Simulation summary

the reaction Ir(MeCp)(cod)* → Ir(MeCp)* + cod* on Ir(111) precovered with 1.2 (MeCp) per nm², 1.61 nm² cell, cod: 1,5-cyclooctadiene by optB88-vdW//rev-vdW-DF2 (remark: the same calculation in rev-vdW-DF2 missed its lab check on clean surfaces' barriers; a lower path, on which other bonds change too, may exist; DFT didn't follow the whole path) => reaction barrier measured from the adsorbed reactant 2.19 eV, apparent activation energy relative to the gas-phase reactant 0.79 eV
reaction Al(CH3CH(CH2)CH3)Cl* → AlCl* + CH3CH(CH2)CH3* on Al/Cu-terminated θ-CuAl2(101) by rev-vdW-DF2 (remark: this method missed its lab check) => reaction barrier measured from the adsorbed reactant 0.69 eV
reaction Mo(C6H6)2* → Mo(cyclo[CCHCHCHCHCH])(C6H6)* + H* on Mo(321) precovered with 10.8 H per nm², lateral cell area: 1.67 nm² by r2SCAN+rVV10//rev-vdW-DF2 (remark: the same calculation in rev-vdW-DF2 missed its lab check on clean surfaces' barriers; an adsorbate's ring lies on the surface, and has nearly left its metal) => reaction barrier measured from the adsorbed reactant 0.59 eV
the reaction CHCO* → CHC* + O* on Rh(100) by rev-vdW-DF2 (remark: this method missed its lab check) => reaction barrier measured from the adsorbed reactant 1.77 eV
CH3CH(CH3)OH* → CH3CH(CH3)O* + H* on Ru(0001) already carrying 9.8 × 10¹⁴ O adatoms/cm², lateral cell area: 1.02 nm² by rev-vdW-DF2 (remark: this method missed its lab check on clean surfaces' barriers) => reaction barrier measured from the adsorbed reactant 1.28 eV, ΔEa,app (covered − clean), with gas-phase reference states 0.26 eV
the reaction Ni(dmap)* → Ni(CH3N(CH3)CH2C(CH3)O)* + H* on Al-terminated NiAl(100), dmap: 1-dimethylamino-2-propoxide by optB88-vdW//rev-vdW-DF2 (remark: the same calculation in rev-vdW-DF2 missed its lab check; the barrier may be too low, as DFT didn't follow the whole path) => reaction barrier measured from the adsorbed reactant 1.43 eV